First-principles data

amorphous InGaZnO4, Ga atom (bonded to 4 O; 3.23 Å from the defect) at interstitial H (charge -1; as H on metal; nearest metals In at 1.9 Å, In at 2.0 Å, Ga at 3.2 Å, Ga at 3.3 Å and Ga at 3.4 Å) by r2SCAN (remark: such values missed their lab check; a learned potential made the glass; usually not the lowest form at this charge; includes a lasting rearrangement of the glass) -> ⁷¹Ga quadrupole coupling C_Q (eQV_zz/h) 16.8 MHz, quadrupole asymmetry parameter η 0.26